Computed values

compound; space group; system; theory; change in total cell magnetisation on addition of one hydrogen atom [μB]
Mg2Zr; P-3m1; H_i defect; r²SCAN; 0.00
V2Re; I4/mmm; H_i defect; BEEF-vdW; 0.00